Relaxed structures from a DFT study of S on Sb's site at the Sb core of the 30° Shockley partial in GaSb (F-43m)

They can include metastable forms and reference structures, such as a clean host or a free molecule. Learned potentials proposed many of the starting structures, and made any amorphous part.

The defect in the dipole's cell (Ga288SSb287, charge -1), relaxed in r2SCAN:
576
Lattice="23.1983 -21.2788 1.0439 21.9976 21.2788 -0.9209 0 0 17.3492" pbc="T T T"
Sb 13.522 10.176 -0.389
Ga 31.081 11.097 -0.317
Sb 18.597 6.629 -0.2
Sb 26.132 6.63 -0.165
Ga 21.109 7.508 -0.165
Ga 28.627 7.519 -0.224
Sb 21.088 10.165 -0.177
Sb 28.599 10.173 -0.227
Ga 16.045 11.052 -0.25
Ga 23.596 11.051 -0.171
Sb 16.073 13.717 -0.22
Ga 26.108 14.602 -0.164
Ga 18.652 3.973 -0.131
Ga 26.199 3.976 -0.108
Sb 23.605 13.707 -0.133
Ga 18.596 14.595 -0.143
Sb 18.663 17.254 -0.054
Sb 26.146 17.254 -0.08
Ga 23.82 0.432 0.049
Ga 21.188 18.152 -0.024
Sb 13.842 -0.477 0.142
Ga 14.006 -3.122 0.29
Ga 29.064 -3.097 0.263
Sb 31.694 -7.508 0.434
Sb 34.228 -3.878 0.433
Ga 11.576 -6.667 0.46
Ga 34.212 -6.566 0.535
Sb 11.546 -4.026 0.497
Sb 9.085 -7.546 0.643
Ga 6.638 -3.107 0.798
Ga 36.775 -3.036 0.93
Sb 6.808 -0.452 0.991
Ga 4.333 0.445 1.004
Sb 44.599 -0.46 1.186
Ga 42.125 0.445 1.25
Sb 4.594 3.097 1.306
Sb 36.936 -0.39 1.408
Ga 7.166 3.909 1.383
Sb 7.203 6.594 1.476
Ga 37.318 4.061 1.621
Sb 37.355 6.7 1.655
Ga 9.725 7.484 1.692
Sb 34.832 3.223 1.824
Ga 32.362 7.579 1.795
Sb 32.341 10.22 1.821
Ga 12.258 11.091 1.752
Sb 10.196 -0.597 1.921
Sb 12.354 3.013 1.856
Sb 14.809 6.628 1.865
Sb 29.888 6.644 1.934
Sb 17.313 10.174 1.933
Ga 14.844 3.964 1.955
Ga 29.947 3.987 2.003
Sb 22.37 6.622 2.013
Ga 17.325 7.513 1.955
Ga 24.872 7.506 2.004
Sb 24.844 10.159 1.994
Ga 27.343 11.046 1.952
Ga 19.829 11.054 1.989
Sb 19.847 13.713 2.028
Sb 27.338 13.696 1.988
Ga 22.359 14.6 2.046
Sb 32.52 -0.435 2.13
Sb 19.929 3.088 2.061
Sb 27.462 3.091 2.063
Ga 22.433 3.967 2.073
Sb 22.414 17.257 2.137
Ga 24.924 18.159 2.114
Sb 25.127 -0.455 2.206
Sb 17.546 -0.448 2.243
Ga 20.045 0.436 2.217
Ga 27.619 0.436 2.165
Ga 12.56 0.374 2.317
Sb 20.269 -18.167 2.383
Ga 22.776 -17.27 2.352
Sb 22.839 -14.614 2.431
Ga 25.352 -13.731 2.444
Ga 22.83 -6.641 2.437
Sb 22.767 -3.987 2.364
Ga 17.731 -3.097 2.382
Ga 25.27 -3.108 2.371
Ga 17.851 -13.704 2.493
Sb 17.853 -11.055 2.516
Sb 25.374 -11.072 2.473
Ga 20.353 -10.175 2.471
Ga 27.891 -10.196 2.522
Sb 20.328 -7.522 2.45
Sb 27.881 -7.535 2.493
Ga 15.303 -6.644 2.524
Sb 15.251 -3.994 2.467
Sb 30.353 -3.981 2.475
Ga 32.863 -3.053 2.529
Ga 12.836 -10.165 2.637
Sb 12.805 -7.513 2.645
Ga 30.395 -6.642 2.575
Sb 32.945 -11.11 2.686
Sb 35.479 -7.506 2.739
Ga 10.308 -3.083 2.684
Ga 34.81 0.709 2.659
Ga 7.831 -6.694 2.838
Sb 7.86 -4.061 2.909
Ga 38.011 -6.655 2.982
Sb 38.067 -3.993 3.071
Ga 40.617 -3.127 3.168
Sb 3.102 -0.452 3.19
Ga 8.184 0.415 3.215
Ga 0.617 0.448 3.272
Sb 40.89 -0.472 3.402
Ga 38.424 0.396 3.505
Sb 8.421 3.061 3.593
Sb 38.541 3.089 3.732
Ga 36.107 7.583 3.835
Ga 10.984 3.882 3.929
Sb 10.997 6.573 3.899
Ga 33.626 4.178 3.983
Sb 33.59 6.786 3.976
Ga 13.513 7.5 4.005
Sb 13.52 10.18 3.952
Ga 31.094 11.06 4.022
Sb 18.597 6.627 4.14
Ga 28.633 7.52 4.11
Sb 28.599 10.17 4.109
Ga 16.041 11.062 4.09
Sb 16.064 13.729 4.123
Sb 16.146 3.082 4.159
Sb 31.209 3.096 4.155
Ga 18.656 3.97 4.213
Ga 26.199 3.969 4.227
Sb 26.139 6.625 4.169
Ga 21.107 7.507 4.175
Sb 21.087 10.164 4.16
Ga 23.594 11.049 4.167
Sb 23.604 13.705 4.205
Ga 18.589 14.599 4.2
Ga 26.107 14.595 4.174
Ga 31.276 0.413 4.308
Sb 23.707 3.085 4.252
Sb 18.645 17.257 4.297
Sb 26.151 17.251 4.258
Ga 21.166 18.154 4.319
Sb 21.367 -0.45 4.373
Sb 28.806 -0.455 4.388
Ga 16.283 0.434 4.42
Ga 23.858 0.432 4.36
Sb 24.014 -18.165 4.511
Ga 26.541 -17.273 4.524
Sb 19.009 -3.988 4.546
Ga 21.5 -3.102 4.52
Sb 13.792 -0.478 4.535
Ga 19.026 -17.272 4.57
Sb 19.087 -14.614 4.641
Sb 26.606 -14.614 4.613
Ga 21.588 -13.726 4.607
Sb 21.602 -11.068 4.636
Ga 24.11 -10.186 4.637
Sb 24.091 -7.53 4.615
Ga 26.602 -6.655 4.645
Ga 19.07 -6.64 4.616
Sb 26.544 -3.998 4.563
Ga 13.998 -3.121 4.646
Ga 29.05 -3.101 4.606
Ga 29.138 -13.752 4.674
Sb 29.165 -11.08 4.7
Ga 16.603 -10.174 4.693
Sb 16.576 -7.527 4.676
Sb 14.108 -11.058 4.772
Ga 31.687 -10.186 4.825
Sb 31.7 -7.506 4.769
Ga 11.549 -6.638 4.841
Sb 34.247 -3.88 4.767
Ga 34.221 -6.567 4.868
Sb 11.514 -3.98 4.858
Sb 9.077 -7.575 4.981
Ga 6.659 -3.147 5.114
Ga 36.818 -3.079 5.245
Ga 34.898 0.705 5.173
Sb 6.839 -0.482 5.305
Ga 4.372 0.455 5.37
Sb 44.532 -0.456 5.545
Ga 42.05 0.447 5.629
Sb 4.593 3.113 5.647
Sb 37.182 -0.459 5.69
Ga 7.135 3.997 5.724
Sb 7.189 6.654 5.825
Ga 37.344 4.07 5.913
Sb 37.362 6.709 5.981
Ga 9.726 7.499 6.027
Sb 34.874 3.204 6.073
Ga 12.258 11.099 6.091
Sb 12.315 3.019 6.188
Sb 14.797 6.614 6.204
Ga 32.354 7.577 6.182
Sb 32.342 10.211 6.184
Ga 14.838 3.945 6.29
Ga 29.936 3.986 6.302
Sb 22.376 6.624 6.348
Sb 29.88 6.641 6.274
Ga 17.317 7.504 6.292
Ga 24.877 7.503 6.337
Sb 17.308 10.166 6.268
Sb 24.842 10.156 6.33
Ga 19.826 11.045 6.326
Ga 27.341 11.035 6.291
Sb 27.329 13.684 6.33
Sb 32.745 -0.376 6.41
Sb 19.945 3.089 6.398
Sb 27.453 3.087 6.403
Ga 22.444 3.97 6.411
Sb 19.845 13.703 6.362
Ga 22.355 14.594 6.381
Ga 24.914 18.154 6.443
Sb 17.647 -0.458 6.547
Ga 20.122 0.439 6.532
Ga 27.566 0.433 6.544
Sb 22.408 17.251 6.467
Sb 25.087 -0.46 6.566
Sb 20.253 -18.165 6.724
Ga 22.765 -17.269 6.691
Sb 22.765 -3.99 6.703
Ga 17.756 -3.11 6.712
Ga 25.266 -3.112 6.71
Ga 12.559 0.407 6.745
Sb 22.834 -14.611 6.769
Ga 17.858 -13.704 6.823
Ga 25.347 -13.723 6.781
Sb 25.374 -11.064 6.81
Ga 20.354 -10.176 6.809
Sb 20.326 -7.523 6.789
Sb 27.891 -7.526 6.827
Ga 22.827 -6.644 6.776
Sb 15.279 -4.017 6.789
Sb 30.376 -3.959 6.807
Sb 17.856 -11.056 6.852
Ga 27.894 -10.19 6.858
Sb 12.841 -7.585 6.946
Ga 15.323 -6.666 6.854
Ga 30.408 -6.626 6.908
Ga 32.891 -3.014 6.85
Sb 32.946 -11.099 7.025
Ga 12.852 -10.22 6.957
Sb 35.474 -7.499 7.082
Ga 10.311 -3.258 7.132
Ga 7.823 -6.723 7.173
Ga 38.005 -6.648 7.334
Sb 7.821 -4.087 7.265
Sb 38.048 -3.983 7.439
Ga 40.592 -3.112 7.519
Sb 3.077 -0.454 7.505
Ga 7.921 0.47 7.545
Ga 0.613 0.455 7.581
Sb 10.282 -0.669 7.754
Sb 40.776 -0.447 7.794
Ga 38.287 0.489 7.94
Sb 8.39 3.085 7.908
Sb 38.512 3.151 8.082
Sb 10.985 6.574 8.238
Ga 36.112 7.565 8.178
Ga 10.977 3.885 8.277
Ga 33.64 4.011 8.297
Sb 33.626 6.668 8.304
Ga 13.508 7.497 8.342
Sb 13.517 10.177 8.287
Sb 28.594 10.156 8.448
Ga 16.043 11.052 8.426
Ga 31.078 11.067 8.361
Sb 16.167 3.083 8.491
Sb 31.173 3.122 8.482
Ga 18.668 3.979 8.545
Sb 18.604 6.634 8.475
Sb 26.13 6.623 8.51
Ga 21.114 7.51 8.511
Ga 28.624 7.506 8.452
Sb 21.087 10.166 8.498
Ga 23.594 11.047 8.504
Sb 16.071 13.717 8.456
Sb 23.596 13.703 8.544
Ga 18.594 14.595 8.533
Ga 26.096 14.589 8.512
Ga 31.399 0.478 8.553
Sb 23.707 3.082 8.594
Ga 26.199 3.971 8.567
Sb 26.122 17.244 8.595
Sb 18.657 17.254 8.622
Sb 21.346 -0.454 8.738
Sb 28.905 -0.447 8.686
Ga 16.456 0.443 8.716
Ga 23.831 0.429 8.721
Ga 21.178 18.153 8.653
Sb 24.008 -18.161 8.846
Sb 14.013 -0.488 8.804
Ga 19.023 -17.267 8.916
Ga 26.53 -17.264 8.86
Ga 21.586 -13.725 8.948
Sb 19.011 -3.994 8.889
Sb 26.553 -3.992 8.899
Ga 21.501 -3.106 8.861
Ga 29.063 -3.098 8.937
Sb 19.082 -14.609 8.983
Sb 26.602 -14.607 8.95
Ga 29.127 -13.731 9.028
Sb 21.605 -11.067 8.974
Sb 29.159 -11.066 9.047
Ga 16.598 -10.189 9.033
Ga 24.113 -10.184 8.977
Sb 16.574 -7.54 9.019
Sb 24.097 -7.527 8.952
Ga 26.61 -6.652 8.981
Ga 19.067 -6.647 8.959
Ga 14.039 -3.15 8.965
Sb 14.1 -11.068 9.125
Sb 31.694 -7.503 9.11
Sb 34.228 -3.875 9.108
Ga 31.684 -10.182 9.166
Ga 11.613 -6.825 9.162
Ga 34.212 -6.562 9.21
Sb 11.628 -4.215 9.172
Sb 9.082 -7.582 9.315
Ga 6.613 -3.134 9.452
Ga 36.776 -3.033 9.604
Sb 6.65 -0.461 9.652
Ga 4.215 0.474 9.733
Sb 44.588 -0.459 9.873
Ga 42.117 0.447 9.931
Sb 4.568 3.117 9.987
Sb 36.938 -0.387 10.08
Ga 7.125 3.978 10.07
Sb 7.182 6.641 10.166
Ga 37.319 4.061 10.298
Sb 37.355 6.7 10.334
Ga 9.719 7.491 10.371
Ga 12.257 11.093 10.429
Sb 12.358 3.035 10.509
Sb 34.832 3.224 10.5
Sb 14.811 6.629 10.536
Ga 32.361 7.57 10.474
Sb 32.343 10.208 10.502
Ga 14.863 3.967 10.62
Sb 29.887 6.638 10.612
Ga 17.327 7.513 10.629
Sb 17.312 10.174 10.609
Ga 27.344 11.041 10.625
Sb 10.366 -0.681 10.684
Sb 19.94 3.089 10.738
Sb 27.462 3.089 10.74
Ga 22.441 3.97 10.749
Ga 29.946 3.982 10.679
Sb 22.374 6.624 10.689
Ga 24.875 7.506 10.68
Sb 24.845 10.159 10.669
Ga 19.828 11.053 10.665
Sb 19.844 13.711 10.704
Sb 27.337 13.69 10.66
Ga 22.355 14.597 10.725
Sb 32.518 -0.434 10.805
Ga 27.618 0.434 10.842
Sb 22.404 17.254 10.813
Ga 24.911 18.155 10.79
Sb 17.618 -0.456 10.94
Sb 25.127 -0.457 10.885
Ga 12.738 0.424 10.918
Ga 20.099 0.439 10.905
Ga 22.77 -17.267 11.032
Sb 22.77 -3.989 11.042
Ga 25.273 -3.11 11.047
Sb 20.264 -18.166 11.061
Sb 22.836 -14.611 11.109
Ga 25.349 -13.728 11.125
Ga 20.354 -10.178 11.147
Sb 20.331 -7.525 11.127
Ga 22.832 -6.643 11.113
Sb 15.288 -4.019 11.132
Ga 17.762 -3.108 11.054
Ga 17.852 -13.707 11.169
Sb 17.855 -11.058 11.194
Sb 25.371 -11.07 11.152
Ga 27.889 -10.196 11.208
Sb 27.879 -7.534 11.173
Ga 15.323 -6.669 11.196
Sb 30.351 -3.98 11.151
Ga 32.861 -3.052 11.204
Ga 12.854 -10.221 11.327
Sb 12.843 -7.584 11.35
Ga 30.393 -6.641 11.252
Ga 10.346 -3.269 11.28
Ga 34.81 0.709 11.333
Sb 32.943 -11.104 11.363
Sb 35.478 -7.504 11.415
Ga 7.833 -6.71 11.502
Sb 7.848 -4.072 11.565
Ga 38.01 -6.655 11.658
Sb 38.065 -3.993 11.747
Ga 8.114 0.419 11.716
Ga 40.614 -3.128 11.846
Sb 3.063 -0.457 11.912
Ga 0.588 0.452 11.973
Sb 40.885 -0.472 12.082
Ga 38.42 0.396 12.183
Sb 8.434 3.044 12.216
Sb 38.539 3.089 12.41
Ga 36.111 7.573 12.523
Ga 10.993 3.865 12.606
Sb 10.995 6.559 12.57
Sb 13.517 10.171 12.626
Ga 33.627 4.176 12.661
Sb 33.591 6.784 12.655
Ga 13.512 7.489 12.68
Ga 31.096 11.068 12.697
Sb 16.149 3.081 12.83
Sb 31.209 3.095 12.832
Sb 18.598 6.627 12.814
Sb 26.142 6.628 12.845
Ga 21.109 7.508 12.85
Ga 28.635 7.524 12.787
Sb 21.089 10.165 12.835
Sb 28.602 10.176 12.784
Ga 16.039 11.056 12.766
Ga 23.597 11.051 12.842
Sb 16.061 13.724 12.799
Ga 26.114 14.598 12.847
Sb 23.71 3.087 12.929
Ga 18.66 3.971 12.886
Ga 26.201 3.972 12.903
Sb 23.609 13.707 12.879
Ga 18.586 14.595 12.877
Sb 26.159 17.253 12.922
Ga 23.868 0.434 13.047
Ga 31.275 0.413 12.985
Sb 18.642 17.254 12.974
Ga 21.164 18.151 12.999
Sb 28.805 -0.455 13.065
Sb 21.379 -0.45 13.072
Ga 16.312 0.436 13.079
Sb 24.008 -18.163 13.194
Ga 19.024 -17.271 13.249
Ga 26.536 -17.27 13.216
Sb 19.015 -3.99 13.231
Sb 26.543 -3.998 13.242
Ga 21.506 -3.103 13.2
Sb 13.824 -0.488 13.171
Sb 19.085 -14.613 13.321
Sb 26.603 -14.613 13.298
Ga 21.586 -13.725 13.286
Sb 21.601 -11.067 13.315
Ga 24.108 -10.186 13.316
Sb 24.09 -7.529 13.294
Ga 26.601 -6.653 13.324
Ga 19.075 -6.642 13.296
Ga 14.023 -3.134 13.284
Ga 29.049 -3.1 13.283
Ga 29.136 -13.756 13.383
Sb 29.164 -11.083 13.391
Ga 16.606 -10.176 13.373
Sb 16.582 -7.529 13.361
Sb 31.698 -7.507 13.445
Sb 34.246 -3.881 13.442
Sb 14.116 -11.071 13.474
Ga 31.685 -10.187 13.506
Ga 11.565 -6.66 13.505
Ga 34.219 -6.568 13.544
Sb 11.546 -4.001 13.501
Sb 9.083 -7.562 13.654
Ga 6.663 -3.132 13.77
Ga 34.897 0.703 13.847
Ga 36.816 -3.08 13.921
Sb 6.936 -0.484 13.942
Ga 4.438 0.44 14.041
Sb 44.515 -0.46 14.238
Ga 42.037 0.447 14.313
Sb 4.614 3.098 14.322
Sb 37.179 -0.461 14.367
Ga 7.183 3.909 14.422
Sb 7.209 6.593 14.508
Ga 37.344 4.066 14.594
Sb 34.874 3.202 14.749
Sb 37.364 6.704 14.667
Ga 9.73 7.483 14.705
Ga 12.257 11.093 14.766
Sb 12.283 2.953 14.859
Sb 14.783 6.583 14.876
Ga 32.355 7.586 14.857
Sb 17.303 10.153 14.942
Sb 32.341 10.223 14.861
Ga 14.813 3.902 14.962
Ga 29.937 3.99 14.978
Sb 22.381 6.63 15.024
Sb 29.882 6.646 14.951
Ga 17.304 7.486 14.965
Ga 24.883 7.516 15.012
Sb 24.857 10.173 15.005
Ga 19.821 11.038 15
Ga 27.357 11.067 14.965
Sb 19.846 13.698 15.037
Sb 27.362 13.724 15.002
Sb 32.745 -0.377 15.086
Sb 19.942 3.093 15.074
Sb 27.455 3.091 15.08
Ga 22.444 3.974 15.087
Ga 22.358 14.591 15.056
Sb 22.419 17.248 15.139
Ga 24.93 18.151 15.116
Sb 17.614 -0.452 15.239
Sb 25.091 -0.458 15.25
Ga 20.099 0.442 15.216
Ga 27.57 0.436 15.223
S 10.296 -0.712 15.293
Ga 12.445 0.298 15.33
Sb 20.252 -18.166 15.403
Ga 22.764 -17.268 15.373
Sb 22.833 -14.611 15.448
Sb 22.764 -3.989 15.385
Ga 17.744 -3.104 15.386
Ga 25.265 -3.109 15.389
Ga 17.857 -13.701 15.503
Ga 25.346 -13.724 15.464
Sb 17.855 -11.053 15.534
Sb 25.374 -11.065 15.488
Ga 20.353 -10.174 15.488
Ga 27.894 -10.189 15.542
Sb 20.326 -7.521 15.471
Sb 27.89 -7.525 15.506
Ga 15.317 -6.649 15.529
Ga 22.827 -6.643 15.455
Sb 15.263 -3.998 15.468
Sb 30.376 -3.959 15.482
Ga 32.89 -3.014 15.526
Ga 12.847 -10.195 15.644
Sb 12.831 -7.551 15.642
Ga 30.408 -6.626 15.584
Sb 32.946 -11.111 15.698
Ga 10.34 -3.045 15.699
Sb 35.473 -7.504 15.756
Ga 7.862 -6.649 15.846
Sb 7.865 -3.991 15.93
Ga 38.003 -6.651 16.008
Sb 38.046 -3.986 16.114
Ga 40.591 -3.115 16.195
Sb 3.112 -0.461 16.165
Ga 8.27 0.295 16.198
Ga 0.641 0.453 16.248
Sb 40.768 -0.451 16.474
Ga 38.281 0.486 16.618
Sb 8.499 2.974 16.588
Sb 38.512 3.146 16.76
Sb 11.002 6.571 16.911
Ga 36.108 7.576 16.855
Ga 11.021 3.885 16.972
Ga 33.641 4.014 16.971
Sb 33.625 6.672 16.978
Ga 13.517 7.497 17.017
Ga 31.402 0.479 17.228
Sb 16.144 3.08 17.169
Sb 31.175 3.124 17.157
Sb 23.706 3.086 17.269
Sb 21.33 -0.45 17.417
Sb 28.91 -0.446 17.362
Ga 16.316 0.432 17.369
Sb 24.023 -18.164 17.519
Ga 26.551 -17.275 17.537
Ga 21.488 -3.102 17.537
Ga 19.022 -17.267 17.592
Sb 26.611 -14.617 17.623
Ga 21.585 -13.724 17.624
Sb 24.098 -7.526 17.628
Ga 19.058 -6.638 17.636
Sb 18.994 -3.985 17.569
Sb 26.554 -3.989 17.574
Sb 19.082 -14.609 17.659
Ga 29.143 -13.758 17.701
Sb 21.605 -11.067 17.651
Sb 29.166 -11.086 17.718
Ga 16.593 -10.175 17.71
Ga 24.112 -10.183 17.653
Sb 16.562 -7.524 17.699
Ga 26.609 -6.647 17.656
Sb 14.094 -11.052 17.806
Ga 31.686 -10.189 17.838
